First-principles data

Q: What does r²SCAN+rVV10 give for Ga2Ni3La5Si3BrF (space group R3m)?
A: The D_calc is 6.02 g/cm3, the decomposition energy (negative if stable) is 50 meV/atom, the cohesion energy is 5.13 eV/atom and the D(EF) is 0.51 per eV per atom.

Q: What does DFT (r2SCAN) give for SnTi3N2(10-12) (space group P6_3/mmc)?
A: The work function φ is 3.50 eV.

Q: What does DFT (r2SCAN) give for Pt2Rh5 (space group R-3m)?
A: The elastic shear modulus is 117 GPa and the tensile modulus is 309 GPa.

Measurements on CaI2 (P-3m1) find a density of 3.96 g/cm³ (288 to 298 K) and a cohesive energy of 3.18 eV per atom (heats of formation).
Q: What does r²SCAN+rVV10 give for CaI2 (space group P-3m1)?
A: The D_calc is 4.05 g/cm3, the decomposition energy (negative if stable) is -704 meV/atom and the cohesion energy is 3.56 eV/atom.

Task: estimate the r²SCAN+rVV10 result for GaBeAsTe(11-20) (space group R3m).
Answer: surface energy 0.75 J m⁻²

Task: estimate the r²SCAN+U result for Fe4NiCu2LaO12 (space group Immm).
Answer: maximum local moment m_max 3.90 Bohr magnetons, magnetization 0.00 T and ferromagnetic stabilization energy relative to the lowest competing magnetic order -133 meV per magnetic atom

Q: What does HSE06, as a correction to r²SCAN+rVV10 give for βII-lithium orthovanadate(010)?
A: The ionisation potential at the HSE06 level is 7.50 eV.

Q: What does OFR2 give for WVAs4 (space group C2/m)?
A: The D_calc is 9.06 g/cm3 and the D(EF) is 0.61 per eV per atom.

Q: What does r²SCAN+rVV10 give for Cs5Ca2As2 (space group I4/mmm)?
A: The E_form is -0.68 eV/atom.

Q: What does r²SCAN+U give for Mg8MnMo15O32 (space group P-1)?
A: The maximum local moment m_max is 3.50 Bohr magnetons, the magnetization is 0.00 T and the ferromagnetic stabilization energy relative to the lowest competing magnetic order is -198 meV per magnetic atom.

Q: What does RPBE give for AlCr4B4(001) (space group Immm) (remark: on the Cr side of (001), with the saddle 0.18 eV below the gas)?
A: The DFT-RPBE H2 dissociation barrier starting from the gas-phase molecule is 0.00 eV.

Q: What does r²SCAN+rVV10 give for the Ag_i defect in Cd13Tl2Te16 (space group P-4m2) (remark: may include the filling of a band)?
A: The Ag–host binding energy for a single guest atom is -0.10 eV.

Task: estimate the a hydrogen-like model (on r²SCAN's band mass) result for the La_Sr defect in TiSrBaO4 (space group Pnma) (remark: a hydrogen-like estimate).
Answer: donor depth below Ec 0.00 eV and ionisation energy of the defect's deepest level with respect to the closer band edge 0.00 eV

Q: What does DFT (r2SCAN) give for AlLiSi2N4 (space group Pbca)?
A: The B0 is 186 GPa.

Q: What does DD-RSH-CAM give for Be3BN3 (space group P6_3mc)?
A: The calculated bandgap is 6.23 eV.

Q: What does G0W0@r²SCAN give for ordered W0.5Mo0.5O3 (space group P2_1)?
A: The quasi-particle gap from single-shot GW is 3.28 eV.